Calculated properties

the pre-reactive complex for gas-phase ligand exchange between ZrH₃Cl and AlH₃ to form ZrH₄ and AlH₂Cl (in the singlet electronic state) was studied in ωB97X-D3(BJ), where its distance between the Al and Cl atoms that become bonded in the reaction equals 4.40 Å and its aluminum-chlorine bond order from Mayer analysis for the bond that the reaction forms equals 0.00.